DFT results

melt-quenched amorphous InGaZnO4 (quench rate 270 K/ps), O atom (bonded to 1 In, 2 Ga and 1 Zn; 2.65 Å from the defect) at an O vacancy (charge 0; the missing O was bonded to 2 In and 2 Zn; nearest metals Zn at 1.5 Å, Zn at 1.9 Å, In at 1.9 Å, In at 2.4 Å and Ga at 3.5 Å) by r2SCAN (remark: not checked against measurements; a learned potential made the glass; with the core hole its sign may differ) → initial-state contribution to the O 1s binding energy shift from the average over O atoms in the defect-free film 0.31 eV, O 1s BE shift (initial state only, same atom, defective minus pristine) 0.22 eV